DFT results

SnCu3 (P63/mmc, #194), (0001) slab, film thickness 4.3 Å by PBEsol → surface energy 1.14 J m-2
trigonal Te (P3221), (0001) surface, 9.9 Å film by MACE-MPA-0 (machine-learned potential) (remark: doubtful) → surface energy 0.26 J m-2
NbTa2C3 (P-3m1, #164), (10-10) slab, film thickness 10.9 Å by SevenNet-0 (machine-learned potential) → surface energy 3.10 J m-2
ZnMgO2 (R-3m, #166), (10-10) slab, film thickness 5.2 Å by LDA (remark: doubtful: it includes the strain energy of another functional's geometry) → surface energy 1.98 J m-2
ReRu3 (P63/mmc), (0001) surface, 8.7 Å film by PBEsol (remark: doubtful: it includes the strain energy of another functional's geometry) → surface energy 3.15 J m-2
InScYN3 (I4mm, #107), (110) slab, film thickness 7.0 Å by LDA (remark: doubtful: it includes the strain energy of another functional's geometry) → surface energy 1.18 J m-2
calcium copper oxychloride (I4/mmm, #139), (100) slab, film thickness 3.8 Å by PBE (remark: doubtful: it includes the strain energy of another functional's geometry) → surface energy 0.56 J m-2
Si3GeC2 (Cc), (010) surface, 10.1 Å film by PBE+D3(BJ) (remark: doubtful: it includes the strain energy of another functional's geometry) → surface energy 1.68 J m-2
SnPbSSe (P3m1, #156), (11-20) slab, film thickness 6.2 Å by r²SCAN (remark: doubtful: it includes the strain energy of another functional's geometry) → surface energy 0.34 J m-2
TaW3Mo (Fmm2), (010) surface, 4.5 Å film by PET-OMat-S (machine-learned potential) → surface energy 2.83 J m-2
MnCu5 (P2/m), (001) surface, 6.3 Å film by LDA (VWN) (remark: doubtful: it includes the strain energy of another functional's geometry) → surface energy 1.75 J m-2
Zn2MgS2Se (I-4m2, #119), (100) slab, film thickness 4.0 Å by PET-OMat-S (machine-learned potential) → surface energy 0.33 J m-2
barium monosilicide (Cmcm, #63), (100) slab, film thickness 10.1 Å by SevenNet-0 (machine-learned potential) → surface energy 0.43 J m-2
orthorhombic nickel germanide, (001) slab, film thickness 8.6 Å by r²SCAN → surface energy 1.58 J m-2
Nb2Ta2BC (P-3m1, #164), (10-10) slab, film thickness 5.4 Å by LDA → surface energy 2.80 J m-2
Ti9Se2 (Pbam, #55), (010) slab, film thickness 23.0 Å by LDA (remark: doubtful: it includes the strain energy of another functional's geometry) → surface energy 1.66 J m-2